Calculated properties

compound & symmetry & system & theory & remark & result \\
\hline
reaction W(PF3)4(g) → W(PF3)3(g) + PF3(g) & - & - & r²SCAN-D4//ωB97X-D3(BJ) & not checked against measurements & bond dissociation energy at 0 K 1.91 eV \\
CdI2-type HfS2 & - & Rh substituting for Hf & r²SCAN+rVV10 with HSE06 band edges & a further charge may be stable & highest stable charge 0.00 e; lowest stable charge -1 e \\
hexagonal GaN (P63mc) in which P substitutes for 1.39% of the N (dopant concentration 6.1×10²⁰ cm⁻³) & - & non-SOC calculation, ordered array of neutral impurities, host at its undoped r2SCAN lattice constants & LAK on r²SCAN geometries & not checked against measurements & number of free carriers per dopant in the host's bands 0.00 \\
cubic MgO & Fm-3m & Sc substituting for Mg complexed with B substituting for Mg, ground-state structure at each charge state q & HSE06 hybrid DFT & not checked against measurements & lowest principal value of the elastic dipole (positive if it expands the crystal) (charge +2, Fermi level at the valence band top) 6.4 eV; middle principal value of the elastic dipole (positive if it expands the crystal) (charge +2, Fermi level at the valence band top) 6.4 eV; highest principal value of the elastic dipole (positive if it expands the crystal) (charge +2, Fermi level at the valence band top) 12.4 eV \\
amorphous In-Ga-Zn oxide (In:Ga:Zn = 1:2:1) & - & O atom (bonded to 3 In and 1 Ga; 3.44 Å from the defect) at an O vacancy (charge 0; the missing O was bonded to 1 In and 2 Zn; nearest metals Zn at 1.6 Å, In at 1.6 Å, Zn at 1.9 Å, Ga at 3.4 Å and Ga at 3.6 Å) & r2SCAN meta-GGA & not checked against measurements; a learned potential made the glass; with the core hole its sign may differ & initial-state O 1s binding-energy shift (relative to its element's mean in the defect-free film) 0.40 eV; initial-state O 1s binding-energy shift (relative to the same atom without the defect) 0.20 eV \\
hexagonal TaSi2 & P6_222 & dissolved K, rich limits from the elemental reference phases or the onset of spontaneous vacancy formation, neglecting secondary compound phases & optB86b-vdW on r²SCAN geometries & the same calculation in r2SCAN missed its lab check & equilibrium activation energy of diffusion by Si vacancies, from its most stable site (Ta-rich) 1.88 eV; equilibrium activation energy of diffusion by Si vacancies, from its most stable site (Si-rich) 3.79 eV \\
cubic Y2O3 & - & interstitial H atom complexed with an Y vacancy defect, charge -1, spin 1/2, on the Y site with 6 O at a mean 2.28 Å, about C1 symmetry, nucleus: Y with 6 O at 2.12 to 2.39 Å, 2.39 Å from the atom with the most spin & r²SCAN on HSE06 geometries & this charge is never the stable one & net spin on the atom (in its Voronoi cell) -0.008 electrons \\
α-cristobalite SiO2(101) with 4.9 single silanols per nm² & - & band of the symmetric In-C stretch of CH3 bonded to In (one mode per cell) at the reacting site after the step Hf-O-H* + InMe3 → Hf-O-InMe2* + CH4 (earlier: HfCl4 binds at O-H and loses Cl as HCl, then H2O replaces the grafted group's Cl with OH, releasing HCl (three times)), 1.6 nm² cell & rev-vdW-DF2 & such values missed their lab check in r2SCAN+rVV10; the product may have lower forms & harmonic wavenumber 461 cm-1 \\
gaseous Ti(NEtMe)2 & - & name: bis(ethylmethylamido)titanium & binary-encounter-Bethe (BEB) theory on G0W0 levels//ωB97X-D3(BJ) & not checked against measurements & total electron-impact ionization cross section at 50 eV 27.5 Å²; total electron-impact ionization cross section at 70 eV 28.9 Å²; total electron-impact ionization cross section at 100 eV 27.9 Å²; total electron-impact ionization cross section at 200 eV 22.0 Å²; total electron-impact ionization cross section at 500 eV 12.9 Å²; total electron-impact ionization cross section at 1000 eV 7.81 Å² \\
surface-hydroxylated α-Al2O3(0001) with bridge-bonded OH at an areal density of 15.3 nm⁻² & - & band of the O-H stretch of OH bonded to Hf (one mode per cell) at the reacting site after the step O-H* + O-Hf(OH)3* → (O)2Hf(OH)2* + H2O (earlier: HfCl4 binds at O-H and loses Cl as HCl, then H2O replaces the grafted group's Cl with OH, releasing HCl (three times)), cell area 1.4 nm² & r²SCAN+rVV10 & not checked against measurements; the product may have lower forms & infrared intensity (per cell, field normal to the surface) 46 km/mol \\
HfZrO4 & Pc & Y substituting for Zr complexed with W substituting for Hf, polar orthorhombic phase, alternating Hf/Zr (001) layers, charge state +1 & r2SCAN meta-GGA & - & Bader charge of O (one atom 3.8 Å from the defect's centre, the higher in value of 2 sorts there) -1.23 e; Bader charge of O (one atom 4.1 Å from the defect's centre) -1.34 e \\
GaSb (110) surface, otherwise clean & - & reaction CH3* + H* → CH4(g) (recombinative desorption) at two bonded surface atoms (Ga-CH3 and Sb-H), 1.58 nm² surface cell & HSE06-D3(BJ)//r²SCAN+rVV10 & not checked against measurements & reaction energy (to the separated products) -0.28 eV; reaction energy (to the adsorbed products, before desorption) -0.51 eV; desorption energy of the gaseous product 0.23 eV \\
tetragonal rutile SnO2 & - & Cu substituting for Sn, total spin moment of 3 μB in the 0 charge state and 2 μB in the -1 charge state & HISS & the spin is unsure; from an extrapolated curve; such barriers missed their lab check, and real ones can be far lower & classical capture barrier from the configuration-coordinate curves (electron capture at charge 0) 0.43 eV; classical capture barrier from the configuration-coordinate curves (hole capture at charge -1) 0.01 eV \\
reaction Hf(MeCp)2(CH3)* → Hf(MeCp)2* + CH3* on Si-terminated HfSi(210) (axes b < c < a) & - & - & harmonic transition-state theory on rev-vdW-DF2 & this method missed its lab check on barriers & log10 of the forward rate constant in s⁻¹ (200 °C) 2.1; log10 of the forward rate constant in s⁻¹ (300 °C) 3.9; log10 of the forward rate constant in s⁻¹ (400 °C) 5.1; log10 of the backward rate constant in s⁻¹ (300 °C, per site at unit coverages) 10.4 \\
excess Rh atom in non-crystalline GeS2 & - & most stable site in each amorphous cell, cell-averaged & HSE06 on r²SCAN geometries & not checked against measurements; a learned potential made the glass; the guest binds to a flaw of the glass in some cells; charge or spin leaves the guest in some cells; an electronic state is unsure; inside a band & transition level above valence band (+3/+1) -0.24 eV \\
parallel-stacked bilayer WSi2N4 (AbBcBbA BcCaCcB) & - & P_⊥ = 8 GPa, sites bottom → top, anions uppercase & HSE06-D3(BJ) on r²SCAN+rVV10 geometries & not checked against measurements & electrostatic potential step (vacuum above minus below) 337.4 mV \\